1. CrCo2Ge (P4/mmm): r2SCAN + SOC magnetocrystalline anisotropy constant -0.13 MJ/m³, magnetic anisotropy ΔE -0.013 meV per magnetic atom